{"formula": "Ru2CoNi2Al3", "sg": "R3m", "case": "(11-20) surface, 4.1 Å film", "xc": "DFT (PBEsol)", "surface energy [J/m2]": 2.26}
{"formula": "trigonal InSiTe3", "sg": "No. 162", "case": "point defect Ga_{Te}, 1/18 substitution", "xc": "rVV10", "remark": "doubtful", "substitution energy [eV]": 1.17}
{"formula": "tetragonal Ag3Sn", "sg": "No. 139", "case": "(100)-oriented surface, d_slab = 4.2 Å", "measured": "bulk Ag3Sn (Pmmn): band gap = 0 eV (a metal, no gap)", "xc": "r2SCAN meta-GGA", "theoretical band gap [eV]": 0.00}
{"formula": "monoclinic BeMg2Te2Se", "sg": "No. 8", "xc": "N12-SX", "theoretical band gap [eV]": 2.57}
{"formula": "monoclinic Al3AsSb2", "sg": "No. 6", "case": "point defect Mg_{Al} (site 4 of 6), 1/12 substitution", "xc": "DFT-LDA", "remark": "doubtful: it includes the strain energy of another functional's geometry", "substitution energy [eV]": 0.30}
{"formula": "tetragonal PdNi4Cu4", "sg": "No. 139", "case": "(001)-oriented surface, d_slab = 7.1 Å", "xc": "HSEsol", "remark": "doubtful: it includes the strain energy of another functional's geometry", "surface energy [J/m2]": 1.38}
{"formula": "tetragonal Pt2NiAl3", "sg": "No. 123", "xc": "r2SCAN meta-GGA", "lattice constant a [Å]": 2.996, "lattice constant c [Å]": 9.049, "density [g/cm³]": 10.83, "mean distance to the nearest neighbour [Å]": 2.580, "mean distance from Pt to its 14 nearest neighbours [Å]": 2.803}
{"formula": "MgBe2N2", "sg": "P-3m1", "case": "(10-11) surface, 13.6 Å film", "xc": "DFT (PBEsol)", "ionization potential [eV]": 4.05}
{"formula": "NbW2S5Te", "sg": "Cm", "xc": "rVV10", "density of states within about 0.2 eV of the Fermi level [states/eV per atom]": 0.383}
{"formula": "monoclinic Sr3Ga2P4", "sg": "No. 15", "case": "point defect Ge_{Ga}, 1/8 substitution", "xc": "r2SCAN+SOC", "remark": "doubtful: it includes the strain energy of another functional's geometry", "substitution energy [eV]": 1.57}
{"formula": "tetragonal Ti5GaSb2", "sg": "No. 140", "case": "(101)-oriented surface, d_slab = 11.5 Å", "xc": "N12", "remark": "doubtful: it includes the strain energy of another functional's geometry", "surface energy [J/m2]": 1.86}
{"formula": "hexagonal FeRhNi6", "sg": "No. 187", "xc": "mBEEF", "density of states within about 0.4 eV of the Fermi level [states/eV per atom]": 0.851, "spin polarisation near the Fermi level [%]": -59.30, "largest spin moment on one atom [μB]": 3.219}
{"formula": "Mg4PdAl", "sg": "I422", "xc": "HSE06 hybrid DFT", "density of states within about 0.2 eV of the Fermi level [states/eV per atom]": 0.269}
{"formula": "tetragonal Ti2Fe2IrRhAl2", "sg": "No. 115", "case": "neutral point defect V_{Ir}, 32-atom simulation cell", "xc": "HSE06 hybrid DFT", "theoretical widest gap near the Fermi level [eV]": 1.131, "theoretical gap between filled and empty levels [eV]": 0.000}
{"formula": "tetragonal AgCu2SbTe4", "sg": "No. 121", "case": "point defect As_{Te}, 1/20 substitution", "xc": "r2SCAN meta-GGA", "substitution energy [eV]": 0.52}
{"formula": "HfZr2TiO8", "sg": "C222", "xc": "r2SCAN meta-GGA", "formation energy [eV/atom]": -3.68}
{"formula": "tetragonal La3CoBi", "sg": "No. 140", "case": "point defect As_{Bi}, 1/6 substitution", "xc": "HSEsol", "density of states within about 0.4 eV of the Fermi level [states/eV per atom]": 0.513}
{"formula": "orthorhombic MnIrCoSi", "sg": "No. 44", "xc": "PBEsol+DMFT", "largest lasting moment of a d shell in the paramagnet [μB]": 3.481, "largest instantaneous moment of a d shell [μB]": 3.651}
{"formula": "CdClI", "sg": "P21/m", "case": "sheet, 3 layers", "xc": "HSE06+D3", "theoretical band gap [eV]": 3.61}
{"formula": "trigonal VTe2", "sg": "No. 164", "xc": "PBEsol+DMFT", "largest lasting moment of a d shell in the paramagnet [μB]": 1.219, "largest instantaneous moment of a d shell [μB]": 2.202}
{"formula": "triclinic Y6Bi2Sb3Te", "sg": "No. 2", "case": "point defect W_{Sb} (site 1 of 2), 1/9 substitution", "xc": "r2SCAN meta-GGA", "substitution energy [eV]": 7.12}
{"formula": "monoclinic CsCaMnCl6", "sg": "No. 5", "case": "(100)-oriented surface, d_slab = 6.9 Å", "xc": "r2SCAN+rVV10", "magnetic moment [μB/atom]": 0.44}
{"formula": "GdCu", "sg": "Pm-3m", "xc": "r2SCAN meta-GGA", "density of states within about 0.2 eV of the Fermi level [states/eV per atom]": 0.897, "mean Fermi velocity [10⁵ m/s]": 4.465, "spin polarisation near the Fermi level [%]": 20.24, "largest spin moment on one atom [μB]": 7.226}
{"formula": "rhombohedral In6Al7", "sg": "No. 166", "case": "neutral point defect V_{Al} (6-fold site), Al-rich case, periodic cell with 26 atoms", "xc": "HSE06 hybrid DFT", "remark": "doubtful: it includes the strain energy of another functional's geometry", "formation energy [eV]": 0.50}
{"formula": "tetragonal SrAu2Sn2", "sg": "No. 129", "case": "(100)-oriented surface, d_slab = 7.0 Å", "xc": "r2SCAN meta-GGA", "remark": "doubtful", "density of states within about 0.2 eV of the Fermi level [states/eV per atom]": 0.477}
{"formula": "marcasite-type OsTe2", "case": "(010)-oriented surface, d_slab = 6.4 Å", "xc": "HSEsol", "theoretical band gap [eV]": 0.51}
{"formula": "Hf2PdSi2", "sg": "Immm", "xc": "DFT (PBEsol)", "volume [Å³/atom]": 16.2}
{"formula": "trigonal TaMo3Se7Te", "sg": "No. 156", "case": "point defect P_{Te}, 1/4 substitution", "xc": "r2SCAN meta-GGA", "remark": "doubtful: the cells may differ in a second way, such as a distortion that only some of them made, so their differences needn't come from the stated change", "density of states within about 0.4 eV of the Fermi level [states/eV per atom]": 0.298}
{"formula": "tetragonal Th2Pd2In", "sg": "No. 127", "case": "neutral point defect V_{In}, 30-atom simulation cell", "xc": "r2SCAN meta-GGA", "mean outward shift of the defect site's first shell of neighbours [Å]": 0.004, "largest shift of a host atom [Å]": 0.098}
{"formula": "PdTe5", "sg": "P2/m", "case": "(100) surface, 10.2 Å film", "xc": "DFT (PBEsol)", "work function [eV]": 4.65}
{"formula": "monoclinic LiCdI3", "sg": "No. 12", "case": "2D sheet, number of layers: 1", "xc": "HSE06+D3", "theoretical smallest direct gap [eV]": 4.062}
{"formula": "tetragonal AgIn2PSe2", "sg": "No. 119", "xc": "MACE-MPA-0 (machine-learned potential)", "remark": "without LO-TO splitting", "highest zone-center phonon [cm-1]": 298}